Calculated properties

We ran r2SCAN+rVV10 on Sc2NiAs (space group Amm2) and found that its density is 5.30 g/cm³, its energy above competing phases is 33 meV/atom, its cohesive energy is 5.10 eV/atom and its states at Fermi level is 0.44 per eV per atom.
When Mn4Fe2Ga3 (space group I4/mmm, #139) is calculated with DFT-r2SCAN, the density is 7.27 g/cm³, the energy above competing phases is 83 meV/atom, the cohesive energy is 3.51 eV/atom and the states at Fermi level is 0.47 per eV per atom.
We ran DFT-r2SCAN on HfZrN (space group Cmmm, #65) and found that its density is 9.97 g/cm³, its energy above competing phases is 9 meV/atom, its cohesive energy is 6.98 eV/atom and its states at Fermi level is 0.41 per eV per atom.
We ran r2SCAN+rVV10 on Tl2BeCl4 (space group Pnma, #62) and found that its density is 5.20 g/cm³, its energy above competing phases is -13 meV/atom and its cohesive energy is 3.44 eV/atom.
When LaHfSbO6 (space group P312, #149) is calculated with DFT-r2SCAN, the density is 6.84 g/cm³, the energy above competing phases is 37 meV/atom and the cohesive energy is 6.27 eV/atom.
When ZrPdSb (space group Pnma) is calculated with DFT-r2SCAN, the density is 8.97 g/cm³, the energy above competing phases is 29 meV/atom, the cohesive energy is 4.92 eV/atom and the states at Fermi level is 0.41 per eV per atom.
When Ba3ZnAl4 (space group P63mc) is calculated with DFT-r2SCAN, the density is 4.16 g/cm³, the energy above competing phases is 2 meV/atom, the cohesive energy is 3.04 eV/atom and the states at Fermi level is 0.50 per eV per atom.
When Cu2ZnSnSe2S2 (space group Pmn2_1, #31) is calculated with DFT-r2SCAN, the density is 5.17 g/cm³, the energy above competing phases is 21 meV/atom and the cohesive energy is 3.44 eV/atom.
When KSmGeSe4 (space group P2_1, #4) is calculated with DFT-r2SCAN, the density is 4.64 g/cm³ and the energy above competing phases is -23 meV/atom. In the lab, KSmGeSe4 (monoclinic) shows a density of 4.76 g/cm³ (calculated from X-ray cell).
We ran rev-vdW-DF2 on ZrS5 (space group Cmcm) and found that its density is 3.13 g/cm³, its energy above competing phases is 133 meV/atom and its states at Fermi level is 0.01 per eV per atom.
We ran DFT-r2SCAN on Li2RuO3 (space group C2/m, #12) and found that its density is 5.18 g/cm³, its energy above competing phases is -7 meV/atom, its cohesive energy is 4.71 eV/atom and its states at Fermi level is 0.02 per eV per atom.
We ran DFT-r2SCAN on Ba2ZrS4 (space group I4/mmm, #139) and found that its density is 4.16 g/cm³ and its energy above competing phases is -4 meV/atom.
We ran DFT-r2SCAN on Ca2Ga4Si5O18 (space group Cccm, #66) and found that its density is 3.01 g/cm³, its energy above competing phases is 40 meV/atom and its cohesive energy is 5.86 eV/atom.
When ZrFe4Al8 (space group I4/mmm, #139) is calculated with DFT-r2SCAN, the density is 4.81 g/cm³, the energy above competing phases is -30 meV/atom, the cohesive energy is 4.46 eV/atom and the states at Fermi level is 0.42 per eV per atom.
When MgCdZn2O4 (space group I-42m, #121) is calculated with DFT-r2SCAN, the density is 5.38 g/cm³, the energy above competing phases is 71 meV/atom and the cohesive energy is 3.93 eV/atom.
We ran DFT-r2SCAN on face-centered cubic Pt and found that its density is 21.18 g/cm³, its energy above competing phases is 2 meV/atom and its cohesive energy is 5.68 eV/atom. Measurements on it find a density of 21.5 g/cm³ (cubic, 298 K) and a cohesive energy of 565.7 kJ/mol (enthalpy of atomisation).
When Ca5P8 (space group C2/m, #12) is calculated with DFT-r2SCAN, the density is 2.54 g/cm³, the energy above competing phases is -43 meV/atom and the cohesive energy is 3.97 eV/atom.
We ran DFT-r2SCAN on K2ZnSi2O6 (space group C222_1, #20) and found that its density is 3.13 g/cm³, its energy above competing phases is -17 meV/atom and its cohesive energy is 5.26 eV/atom.
When Ni2B (space group I4/mcm, #140) is calculated with DFT-r2SCAN, the density is 8.32 g/cm³, the energy above competing phases is -21 meV/atom, the cohesive energy is 5.43 eV/atom and the states at Fermi level is 0.57 per eV per atom. Experimentally, it has a density of 7.9 g/cm³ (298 K).
When hexagonal BiPO4 (space group P3_121, #152) is calculated with DFT-r2SCAN, the density is 5.51 g/cm³, the energy above competing phases is 10 meV/atom and the cohesive energy is 4.90 eV/atom. Experiment gives BiPO4 (P3121) a density of 5.534 g/cm³ (ximengite, X-ray).
When Sc5Se4 (space group I4/m) is calculated with DFT-r2SCAN, the density is 4.29 g/cm³, the energy above competing phases is 121 meV/atom, the cohesive energy is 4.87 eV/atom and the states at Fermi level is 0.67 per eV per atom.
When 413 MAX phase AlTi4N3 is calculated with r2SCAN+rVV10, the density is 4.83 g/cm³, the energy above competing phases is -24 meV/atom, the cohesive energy is 6.42 eV/atom and the states at Fermi level is 0.15 per eV per atom. As measured, it has a density of 4.7 g/cm³ (413 MAX phase).
We ran DFT-r2SCAN on Hf5Sn3 (space group P6_3/mcm, #193) and found that its density is 11.91 g/cm³, its energy above competing phases is -25 meV/atom, its cohesive energy is 5.66 eV/atom and its states at Fermi level is 0.45 per eV per atom.
When La2PbHO (space group I-4m2) is calculated with r2SCAN+rVV10, the density is 7.61 g/cm³, the energy above competing phases is -30 meV/atom, the cohesive energy is 5.18 eV/atom and the states at Fermi level is 0.23 per eV per atom.